Calculated properties

Within rev-vdW-DF2, the reaction cyclo[C(CH3)CH2CH2CH2CHCH]* → cyclo[C(CH3)CH2CH2CHCHCH]* + H* on Mo(110) (remark: this method missed its lab check) is found to have an energy barrier for the surface reaction from the adsorbed initial state of 0.22 eV.
the reaction N2H4* → 2 NH2* on Ru(0001) precovered with 0.6 cymene per nm² (1.59 nm² cell, cymene: p-cymene) was studied in rev-vdW-DF2 (remark: this method missed its lab check on clean surfaces' barriers), where its energy barrier for the surface reaction from the adsorbed initial state equals 0.31 eV and its reverse activation barrier from the separately adsorbed products equals 2.10 eV.